When InGaAl2O6 (R3) is calculated with DFT (PBE), the direction-averaged hole mass mh (harmonic mean) is 1.820 m_0, the shear modulus (VRH average) is 92.02 GPa, the modulus of elasticity (Hill average) is 237.9 GPa, the C11 is 357.7 GPa and the C12 is 147.6 GPa. When AlB3P4 (P-43m, #215) (+3% uniaxial strain along [111]) is calculated with GFN1-xTB (tight binding), the direction-averaged hole mass mh (harmonic mean) is 0.155 m_0, the strain energy is 8.222 meV atom⁻¹ and the σ (uniaxial, tension positive) is 6.028 GPa.